Calculated properties

zinc tin oxide (Zn2SnO4) (space group P4122, #91), substitutional bromine impurity at the oxygen site (Br_O), at the 8d position surrounded by 3 Zn and 1 Sn atoms at 2.04 Å on average
functional: r²SCAN
distance between Br and its nearest neighbor Zn in the +1 charge state: 2.48 angstrom
displacement of Br from the lattice site in charge state +1: 0.41 angstrom